Computed values

formula  space group  system  method  remark  energy of formation [eV]
HfZrNi4  F-43m  neutral nickel-on-zirconium antisite defect (Ni_Zr), 24-atom cell, from the pure elements  MS-B86bl  doubtful: it includes the strain energy of another functional's geometry  -0.2